Simulation summary

I-42d ZnSnP2(110) on I-42d CuAlSe2(110) by r²SCAN+rVV10 (remark: not checked against measurements) → ΔE_v (ZnSnP₂ relative to CuAlSe₂) -0.05 eV, ΔE_c (ZnSnP₂ relative to CuAlSe₂) -0.28 eV
cubic CdSe(110)/cubic CdS(110) heterostructure by HSE06 → ΔE_v (CdSe relative to CdS) 0.61 eV
TaB₂(0001)/Cu₃VSe₄(110) interface by r²SCAN+rVV10 with HSE06 band edges (remark: this method failed a lab check: a barrier's change between two metals on one substrate) → electron Schottky barrier 0.66 eV, hole Schottky barrier 1.04 eV
NiSi2 on CdTe(001) by r2SCAN → specific interfacial energy 1.07 J/m^2
PtSi on Ge(001) by r²SCAN with HSE06 band edges → electron Schottky barrier 0.63 eV, hole Schottky barrier 0.03 eV
Y₃Si₅/ZnO(0001) stack by r²SCAN with HSE06 band edges (remark: this method failed its lab check) → electron Schottky barrier -0.07 eV, hole Schottky barrier 2.57 eV
Be(0001) on FeB-structured TiSi(210) by r²SCAN+rVV10 → interfacial separation 1.77 Å
TiB₂/InGaAs₂(001) stack by r²SCAN with HSE06 band edges (remark: this method failed a lab check: a barrier's change between two contacts on one III–V crystal; this method failed a lab check: a barrier's change between two nitrides or other such compounds on Si or Ge) → electron Schottky barrier -0.08 eV, hole Schottky barrier 0.60 eV